Na2PtP2 (space group Cmcm) by DFT-LDA -> formation energy -0.46 eV per atom
rhombohedral ordered ZnS$_{0.4}$Se$_{0.2}$Te$_{0.4}$ (space group R3m, rhombohedral) by Stillinger-Weber (force field) -> bulk modulus 96 GPa
monoclinic SnSrSb$_{2}$O$_{8}$ (space group C2/m, monoclinic) by r2SCAN+D3(BJ)-ATM -> mean electron effective mass 0.36 electron masses
orthorhombic Ag-Sc-Zr compound AgScZr$_{2}$ (space group Pmm2, orthorhombic), on the lattice of MgScZr2 by DFT (PBEsol) -> density of states within about 0.2 eV of the Fermi level 1.440 states/eV per atom, mean Fermi velocity 2.001 10⁵ m/s, Drude plasma energy (mean over directions) 3.545 eV, resistivity times mean free path, ρλ (mean over directions) 11.06 10⁻¹⁶ Ω m²
monoclinic FeYOSe$_{2}$ (space group C2/m, monoclinic) by SevenNet-0 (machine-learned potential) -> elastic Debye temperature 294.1 K
orthorhombic Zr-Pt-Zn compound Zr$_{4}$PtZn (space group Cmmm, orthorhombic) by DFT (PBEsol) -> lowest optical phonon at the zone centre (negative if imaginary) 30.73 cm⁻¹
Ba2ZrPbO6 (space group I4/m) by DFT-LDA (remark: without LO-TO splitting) -> highest zone-center phonon frequency 744 cm⁻¹
Sr2CN2F2 (space group P-3m1), -0.5% uniaxial strain along [1-100] by HSE06+BSE -> binding energy of the lowest direct exciton 1.328 eV, refractive index at 589 nm with excitons 1.678
rhombohedral SnPb$_{3}$STe$_{3}$ (space group R3m, rhombohedral), -1% uniaxial strain along [0001] by AM05 -> volume 30.8 Å³ per atom
tetragonal AcSBr (space group P4/nmm, tetragonal), -1.2% uniaxial strain along [001] by PET-MAD-S 1.6 (machine-learned potential) -> volume 31.2 Å³ per atom
rhombohedral ordered Cs$_{0.5}$K$_{0.5}$Br$_{0.5}$I$_{0.5}$ (space group R3m, rhombohedral), -1% uniaxial strain along [0001] by hybrid DFT (HSE06) -> computed smallest direct gap 4.811 eV
Hg5MgSe2Te4 (space group P3m1) by DFT (PBEsol) -> formation energy -0.27 eV per atom